Simulation summary

* a-Ta2O5 (4.7 OH/nm²) after the reaction O-H* + Ru(EtCp)2 → O-Ru(EtCp)* + EtCpH, reaction Ru(EtCp)* + H2 → RuH* + EtCpH, 1.27 nm² supercell: HSE06-D3(BJ)//r²SCAN+rVV10 (remark: not checked against measurements; one patch of a glass that a learned potential made; other bonds change too; the slab has a lower form) ΔEr for forming the adsorbed products from the non-interacting reactants 0.20 eV
* the reaction Ru(PF3)5* → Ru(PF3)4* + PF3* on Ru(0001): RPBE//rev-vdW-DF2 (remark: this method puts whole depositions too far uphill) reaction energy relative to isolated adsorbed species, without coadsorbate interactions -1.14 eV